DFT results

a (10-10)-oriented trigonal CuAl3 surface [#164] (4.8 Å thick film) was studied in DFT-PBEsol (remark: doubtful), where its density of states within about 0.2 eV of the Fermi level equals 0.212 states/eV per atom.
Within r2SCAN+rVV10, a freestanding sheet of monoclinic TaMo2S5Se [#8] (1 ML) is found to have a density of states within about 0.2 eV of the Fermi level of 0.327 states/eV per atom.